DFT results

a free-standing (101) film of 6 cation layers cut from tetragonal (P42/nmc) HfO2, indexed on a 3.6 × 3.6 × 5.2 Å cell, bare, doped with 1 Ce for Hf per 45 Å² cell, dopants in the middle layers; r2SCAN+rVV10 (remark: not checked against measurements); solution energy (taking up fluorite CeO2 and giving off monoclinic HfO2) 0.400 eV per Ce; size of the change in the vacuum-level discontinuity caused by doping 0.01 eV